Compound & Case & Method & Remark & Sphere-projected s population difference for the same atom (defective minus defect-free) \\
\hline
amorphous In-Ga-Zn oxide (In:Ga:Zn = 1:3:6) & Zn atom (with a share of the trapped electrons; neighbours O at 1.97, 2.04 and 2.07 Å; nearest metal Zn at 2.50 Å; 3.55 Å from the defect) at interstitial H (charge -1; as a hydroxyl; nearest metals Ga at 2.3 Å, Zn at 2.4 Å, Zn at 2.5 Å, Zn at 2.6 Å and Zn at 2.6 Å) & r2SCAN meta-GGA & a learned potential made the glass; metals trap two of the electrons, and in HSE06 such forms are almost never as stable as charge +1; includes a lasting rearrangement of the glass & 0.06 \\
amorphous InGaZnO$_4$ with a low mass density of 4.75 g cm⁻³ & Ga atom (with a share of the trapped electrons; neighbours O at 1.83, 1.93 and 2.04 Å; nearest metal In at 2.81 Å; 1.52 Å from the defect) at an O vacancy (charge 0; the missing O was bonded to 1 In and 2 Ga; nearest metals Ga at 1.5 Å, In at 1.9 Å, Ga at 2.7 Å, Zn at 3.2 Å and Zn at 3.3 Å) & r2SCAN meta-GGA & a learned potential made the glass & 0.10 \\
amorphous In$_2$O$_3$ & In atom (with a share of the trapped electrons; neighbours O at 2.07, 2.12, 2.17 and 2.50 Å; nearest metal In at 2.89 Å; 1.9 Å from the defect) at an O vacancy holding one H (charge -1; as H on metal; the missing O was bonded to 3 In; nearest metals In at 1.4 Å, In at 1.9 Å, In at 2.3 Å, In at 3.1 Å and In at 3.8 Å) & r2SCAN meta-GGA & a learned potential made the glass; metals trap two of the electrons, and in HSE06 such forms are almost never as stable as charge +1 & 0.09 \\
amorphous indium gallium oxide with an atomic In:Ga ratio of 3:1 & Ga atom (with a share of the trapped electrons; neighbours O at 1.86, 1.89 and 1.90 Å; nearest metal In at 2.59 Å; 2.46 Å from the defect) at interstitial H (charge -1; as a hydroxyl; nearest metals Ga at 2.5 Å, In at 2.6 Å, In at 2.9 Å, Ga at 3.0 Å and In at 3.1 Å) & r2SCAN meta-GGA & a learned potential made the glass; metals trap two of the electrons, and in HSE06 such forms are almost never as stable as charge +1 & 0.07 \\
amorphous phase of In-Ga-Zn-O with 10:1:1 cation stoichiometry & In atom (with a share of the trapped electrons; neighbours O at 2.12, 2.19, 2.20, 2.23 and 2.29 Å; nearest metal Zn at 3.06 Å; 2.15 Å from the defect) at an O vacancy (charge 0; the missing O was bonded to 2 In and 1 Ga; nearest metals Ga at 1.8 Å, In at 2.1 Å, In at 2.6 Å, In at 3.1 Å and In at 3.2 Å) & r2SCAN meta-GGA & a learned potential made the glass; it may ionize in a larger cell & 0.06 \\
amorphous phase of In-Ga-Zn-O with 2:1:1 cation stoichiometry & In atom (with a share of the trapped electrons; neighbours O at 2.14, 2.19, 2.22, 2.29 and 2.53 Å; nearest metal Zn at 2.85 Å; 1.84 Å from the defect) at an O vacancy (charge 0; the missing O was bonded to 3 In and 1 Zn; nearest metals In at 1.8 Å, In at 2.0 Å, Zn at 2.1 Å, In at 2.6 Å and Ga at 3.3 Å) & r2SCAN meta-GGA & a learned potential made the glass & 0.09 \\
amorphous phase of In-Ga-Zn-O with 1:4:1 cation stoichiometry & Ga atom (with a share of the trapped electrons; neighbours O at 1.84, 1.86 and 1.92 Å; nearest metal In at 2.59 Å; 2.91 Å from the defect) at an O vacancy holding one H (charge -1; as H on metal; the missing O was bonded to 3 Ga; nearest metals Ga at 1.8 Å, Ga at 2.0 Å, Ga at 2.3 Å, In at 2.8 Å and Ga at 2.9 Å) & r2SCAN meta-GGA & a learned potential made the glass; metals trap two of the electrons, and in HSE06 such forms are almost never as stable as charge +1; includes a lasting rearrangement of the glass & 0.10 \\
amorphous phase of In-Ga-Zn-O with 2:2:1 cation stoichiometry & In atom (with a share of the trapped electrons; neighbours O at 2.15, 2.15, 2.28, 2.40 and 2.59 Å; nearest metal In at 2.90 Å; 2.73 Å from the defect) at interstitial H (charge -1; as a hydroxyl; nearest metals In at 2.6 Å, In at 2.6 Å, In at 2.7 Å, Ga at 2.8 Å and In at 2.8 Å) & r2SCAN meta-GGA & a learned potential made the glass; it may ionize in a larger cell; metals trap two of the electrons, and in HSE06 such forms are almost never as stable as charge +1 & 0.16 \\
amorphous In-Ga-Zn oxide (In:Ga:Zn = 4:2:3) & Ga atom (with a share of the trapped electrons; neighbours O at 1.86, 1.90 and 1.94 Å; nearest metal In at 2.76 Å; 3.07 Å from the defect) at interstitial H (charge -1; as a hydroxyl; nearest metals Zn at 2.7 Å, Ga at 2.7 Å, Zn at 2.7 Å, In at 2.8 Å and In at 3.0 Å) & r2SCAN meta-GGA & a learned potential made the glass; metals trap two of the electrons, and in HSE06 such forms are almost never as stable as charge +1; includes a lasting rearrangement of the glass & 0.09 \\
amorphous In-Ga-Zn oxide (In:Ga:Zn = 2:3:1) & In atom (with a share of the trapped electrons; neighbours O at 2.10, 2.14, 2.25 and 2.41 Å; nearest metal Ga at 2.60 Å; 4.86 Å from the defect) at interstitial H (charge -1; as a hydroxyl; nearest metals Ga at 2.5 Å, In at 2.5 Å, Ga at 2.6 Å, Ga at 3.0 Å and Ga at 3.0 Å) & r2SCAN meta-GGA & a learned potential made the glass; it may ionize in a larger cell; metals trap two of the electrons, and in HSE06 such forms are almost never as stable as charge +1 & 0.15 \\
amorphous gallium zinc oxide with an atomic Ga:Zn ratio of 1:2 & Zn atom (with a share of the trapped electrons; neighbours O at 2.00, 2.02 and 2.07 Å; nearest metal Ga at 2.38 Å; 3.23 Å from the defect) at interstitial H (charge -1; as a hydroxyl; nearest metals Ga at 2.3 Å, Zn at 2.4 Å, Ga at 2.7 Å, Ga at 2.8 Å and Zn at 2.9 Å) & r2SCAN meta-GGA & a learned potential made the glass; metals trap two of the electrons, and in HSE06 such forms are almost never as stable as charge +1 & 0.14 \\
amorphous indium gallium oxide with an atomic In:Ga ratio of 1:1 & Ga atom (with a share of the trapped electrons; neighbours O at 1.84 and 1.86 Å; nearest metal In at 2.76 Å; 2.09 Å from the defect) at an O vacancy holding one H (charge -1; as H on metal; the missing O was bonded to 1 In and 2 Ga; nearest metals Ga at 1.9 Å, Ga at 2.1 Å, In at 2.2 Å, In at 3.5 Å and Ga at 3.7 Å) & r2SCAN meta-GGA & a learned potential made the glass; metals trap two of the electrons, and in HSE06 such forms are almost never as stable as charge +1 & 0.22 \\
amorphous phase of In-Ga-Zn-O with 3:1:1 cation stoichiometry & Ga atom (with a share of the trapped electrons; neighbours O at 1.85, 1.87 and 1.98 Å; nearest metal In at 2.67 Å; 4.91 Å from the defect) at an O vacancy holding one H (charge -1; as H on metal; the missing O was bonded to 3 In and 1 Ga; nearest metals Ga at 1.7 Å, In at 2.4 Å, In at 2.6 Å, In at 2.9 Å and In at 3.4 Å) & r2SCAN meta-GGA & a learned potential made the glass; it may ionize in a larger cell; metals trap two of the electrons, and in HSE06 such forms are almost never as stable as charge +1; includes a lasting rearrangement of the glass & 0.12 \\
amorphous In-Ga-Zn oxide (In:Ga:Zn = 2:1:2) & In atom (with a share of the trapped electrons; neighbours O at 2.16, 2.18, 2.35, 2.46 and 2.47 Å; nearest metal In at 2.81 Å; 4.37 Å from the defect) at interstitial H (charge -1; as a hydroxyl; nearest metals Ga at 2.3 Å, In at 2.4 Å, Zn at 2.7 Å, In at 2.7 Å and Zn at 2.8 Å) & r2SCAN meta-GGA & a learned potential made the glass; it may ionize in a larger cell; metals trap two of the electrons, and in HSE06 such forms are almost never as stable as charge +1 & 0.16 \\
amorphous In-Ga-Zn oxide (In:Ga:Zn = 3:1:2) & In atom (with a share of the trapped electrons; neighbours O at 2.16, 2.20, 2.30 and 2.37 Å; nearest metal In at 2.81 Å; 4.07 Å from the defect) at interstitial H (charge -1; as a hydroxyl; nearest metals In at 2.6 Å, In at 2.7 Å, In at 3.0 Å, In at 3.0 Å and In at 3.1 Å) & r2SCAN meta-GGA & a learned potential made the glass; the structure isn't a minimum in HSE06; it may ionize in a larger cell; metals trap two of the electrons, and in HSE06 such forms are almost never as stable as charge +1; includes a lasting rearrangement of the glass & 0.10 \\
amorphous In-Ga-Zn oxide (In:Ga:Zn = 4:1:1) & In atom (with a share of the trapped electrons; neighbours O at 2.21, 2.28, 2.32, 2.33 and 2.36 Å; nearest metal Ga at 3.23 Å; 1.97 Å from the defect) at an O vacancy (charge 0; the missing O was bonded to 3 In and 1 Zn; nearest metals In at 1.9 Å, In at 2.0 Å, In at 2.4 Å, Zn at 2.7 Å and Ga at 3.6 Å) & r2SCAN meta-GGA & a learned potential made the glass; it may ionize in a larger cell & 0.12 \\